## amorphous SiO2 with 4.1 OH per nm², band of the O-H stretch of weakly hydrogen-bonded OH bonded to Si (one mode per cell) at the reacting site before the step O-H* + HfCl4 → O-HfCl3* + HCl, 1.5 nm² cell
rev-vdW-DF2 results
remark: such values missed their lab check in r2SCAN+rVV10; one small patch, and a learned potential made the glass
harmonic vibrational frequency: 3598 cm⁻¹

## Si(111), with one OH on each top Si atom, band of the bend of OH bonded to Si (mixed with the motion of the slab's own bonds; 9 modes per cell), 1.2 nm² cell
rev-vdW-DF2 results
remark: an idealized termination
intensity-weighted mean harmonic frequency: 928 cm⁻¹